Calculated properties

With HSE06 on r2SCAN+rVV10 geometries, we obtain for a vacuum-separated HfO$_{2}$ (011) slab containing 8 cation planes and constructed from the non-centrosymmetric orthorhombic structure (space group Pca2_1) (polar c axis, F⁻ adsorption on the positive face and F-for-O substitution on the negative face, 1 of each per 37 Å² surface cell) (remark: not checked against measurements; the k-mesh can miss a band edge) an ionization energy at the positive polar face of 8.99 eV, an ionization energy of the negative polar surface of 6.75 eV, a P+ surface electron affinity of 3.78 eV, an EA of the negatively polarized surface of 1.55 eV and a calculated electronic band gap (counting any surface states) of 5.20 eV.
With r2SCAN on r2SCAN+rVV10 geometries, we obtain for a slab model of the monoclinic ZrO$_{2}$ (010) surface (P21/c, free-standing, 6 cation layers) (HCl uptake: 2 per 27 Å² per face) (remark: not checked against measurements; sensitive to the arrangement of H) a size of the vacuum-level shift from one face to the other of 0.00 eV.